Simulation summary

Ba<sub>4</sub>Ca<sub>2</sub>Sr (space group R-3m)
functional: OFR2
remark: doubtful: it includes the strain energy of another functional's geometry
heat of formation: 0.0 eV/atom